First-principles data

When Li8SiGeO8 (space group Amm2) is calculated with DFT-PBEsol, the energy of mixing from Li4GeO4 and Li4SiO4 in the Cmcm structure is 1.459 meV/atom.